crystal & symmetry & method & small-sphere absorption in water over the 400–700 nm range [μm²/μm³] & small-sphere absorption in water over the 700–1350 nm range [μm²/μm³] \\
\hline
tetragonal As$_{2}$NbRuSr & I$\bar{4}$m2, no. 119 & DFT-r2SCAN & 14 & 6.2 \\
orthorhombic Ag$_{4}$Ca$_{3}$Si$_{4}$ & Immm, no. 71 & DFT-r2SCAN & 24 & 11 \\
orthorhombic La$_{2}$Rh & Pnma, no. 62 & DFT-r2SCAN & 15 & 6.0 \\
tetragonal Au$_{6}$MgSn & P4/mmm, no. 123 & DFT-r2SCAN & 21 & 3.0 \\
orthorhombic Al$_{3}$LaNi & Pnma, no. 62 & DFT-r2SCAN & 13 & 5.0 \\
La2Au3Al4Sb & P-4m2 & DFT-r2SCAN & 15 & 6.2 \\
CaAg6Ga6 & Immm & DFT-r2SCAN & 12 & 2.7 \\
tetragonal BaCa$_{2}$LaRh & P4/mmm, no. 123 & DFT-r2SCAN & 29 & 8.1 \\